Calculated properties

* KLaMn2O6 [Fm-3m]: r²SCAN+U lowest optical vibration at Γ -72 cm⁻¹
* Pb3SbF9 [P4/nmm]: r²SCAN+rVV10 lowest optical vibration at Γ 36 cm⁻¹, highest vibration at Γ, with the longitudinal shift 516 cm⁻¹, static permittivity across the layers 12.62
* Sc3Ge2SbTe8 [Cm]: r²SCAN+rVV10 lowest optical vibration at Γ 8 cm⁻¹, highest vibration at Γ, with the longitudinal shift 241 cm⁻¹, mean frequency of the polar vibrations 11 cm⁻¹
* Ba7Bi8O24 [R32]: r²SCAN+rVV10 lowest optical vibration at Γ -272 cm⁻¹, highest vibration at Γ, without the longitudinal shift 524 cm⁻¹
* BiAsO3 [P2_1/c]: r²SCAN+D4 lowest optical vibration at Γ 38 cm⁻¹, highest vibration at Γ, with the longitudinal shift 754 cm⁻¹, least principal static permittivity 10.59
* Na3SnCl7 [Cm]: r²SCAN+rVV10 lowest optical vibration at Γ 42 cm⁻¹, highest vibration at Γ, with the longitudinal shift 330 cm⁻¹, mean frequency of the polar vibrations 115 cm⁻¹
* neodymium diselenide [P2_1/c]: r²SCAN+rVV10 lowest optical vibration at Γ 50 cm⁻¹, highest vibration at Γ, with the longitudinal shift 209 cm⁻¹
* Na6Cu3Ti2GeO12 [C2/m]: r²SCAN+U lowest optical vibration at Γ 129 cm⁻¹